DFT results

When sphalerite (zinc sulfide) (+1% (111) biaxial strain, out-of-plane dimension fixed) is calculated with MS2, the strain energy per atom is 1.727 meV per atom and the mean in-plane stress σ∥ (positive = tensile) is 1.815 GPa. We ran DFT (r2SCAN) on hcp lanthanum [P6₃/mmc, no. 194] and found that its lowest optical phonon frequency at Γ (imaginary shown as negative) is 35.10 1/cm. When Be₂MgAs₂ [P-3m1, no. 164] is calculated with CHGNet 0.3.0 (machine-learned potential), the C44 is 4.61 GPa, the Poisson's ratio νH in the Hill approximation is 0.430, the polycrystalline longitudinal sound velocity is 5.103 km/s, the S-wave velocity of the polycrystalline material is 1.791 km/s and the ΘD (elastic) is 239.5 K. When ordered Si₀.₅Sn₀.₅ [R-3m, no. 166] is calculated with GFN1-xTB (tight binding) (remark: without LO-TO splitting), the highest phonon wavenumber at q = 0 (without LO–TO splitting) is 400 1/cm. We ran AM05 on NiCoO₂ [P2/m, no. 10] ((100) plane strained biaxially by +2.4%) (remark: doubtful) and found that its average DOS within approximately ±0.4 eV of the Fermi level is 1.084 states/eV per atom. When Pb₂ZrTiO₆ (PZT 50/50) [I4/m, no. 87] (+3% (001) biaxial strain, out-of-plane dimension fixed) is calculated with DFT (PBE), the reciprocal of the direction-averaged inverse hole effective mass is 0.768 m0, the strain energy per atom is 25.29 meV per atom and the mean in-plane stress σ∥ (positive = tensile) is 9.361 GPa. We ran DFT (PBE) on Zr5SiN8 [F-43m] (remark: doubtful) and found that its static dielectric constant ε0 is 266.9. We ran AM05 on GaAuOTe [R3m, no. 160] (P = 2 GPa) and found that its average DOS within approximately ±0.2 eV of the Fermi level is 0.274 states/eV per atom. We ran PET-OMat-S (machine-learned potential) on WTa [Cmmm, no. 65] and found that its atomic volume is 17.1 Å³ per atom. We ran MACE-MPA-0 (machine-learned potential) on BiGaNi₃ [P-6m2, no. 187] and found that its lowest optical phonon frequency at Γ (imaginary shown as negative) is 39.83 1/cm. When ScGe₂SbTe₅ [P3m1, no. 156] ((0001) plane strained biaxially by +3%) is calculated with rev-vdW-DF2, the a is 4.341 Å, the lattice constant c is 16.64 Å, the volumetric mass density is 5.808 g cm⁻³, the mean nearest-neighbour (NN) spacing is 2.963 Å, the shortest center-to-vertex distance in the Te coordination polyhedron is 2.914 Å and the maximum first-shell bond length around tellurium is 3.278 Å. We ran DFT (PBEsol) on HfCoLa₂O₆ [P4/mmm, no. 123] and found that its volumetric mass density is 8.174 g cm⁻³, its mean nearest-neighbour (NN) spacing is 2.080 Å, its a is 3.980 Å, its lattice constant c is 7.838 Å and its average nearest-neighbor distance at the 6-coordinate Hf site is 2.006 Å. We ran DFT (PBEsol) on Cu₅Ni₂ [C2/m, no. 12] ((001) plane strained biaxially by +3.6%) and found that its maximum first-shell bond length around copper is 2.630 Å and its perpendicular strain ε⊥ along the (001) normal is -4.441 %. When Sc₂YN₃ [P-3m1, no. 164] is calculated with DFT (PBE) (remark: without LO-TO splitting), the highest phonon wavenumber at q = 0 (without LO–TO splitting) is 604 1/cm. When Cd3SSeTe [P3m1] is calculated with PET-OMat-S (machine-learned potential), the bulk modulus K is 42 GPa. When HgCdSSe [P3m1, no. 156] is calculated with vdW-DF-cx, the lowest optical phonon frequency at Γ (imaginary shown as negative) is 25.74 1/cm. We ran GW (G0W0@PBE) on Al₂InN₃ [P3m1, no. 156] and found that its theoretical band gap is 2.14 eV. When Cr3WMo2N6 [Cm] (-1% uniaxial strain along [010]) is calculated with SevenNet-l3i5 (machine-learned potential), the atomic volume is 9.2 Å³ per atom. We ran DFT-LDA on NiRuSi₂ [P2₁, no. 4] and found that its lowest optical phonon frequency at Γ (imaginary shown as negative) is 144.4 1/cm. We ran MACE-MPA-0 (machine-learned potential) on NbTaCN [R3m, no. 160] ((0001) plane strained biaxially by -1%) and found that its atomic volume is 11.1 Å³ per atom. When Ge₄SSe₂Te [Pm, no. 6] is calculated with MS2, the electron effective mass is 0.26 m0. We ran DFT (PBE) on GeZnO₂ [P4/nmm, no. 129] (remark: doubtful: it includes the strain energy of another functional's geometry) and found that its formation energy from the elements is -1.02 eV atom⁻¹. When HfPt6Si6 [P6/mmm] (at 10 GPa) is calculated with DFT (PBEsol), the a is 5.357 Å, the lattice constant c is 7.656 Å, the volumetric mass density is 13.25 g cm⁻³ and the mean nearest-neighbour (NN) spacing is 2.460 Å. When Li₂SbBiO₆ [R3, no. 146] is calculated with B3LYP, the theoretical Eg (direct) is 3.645 eV.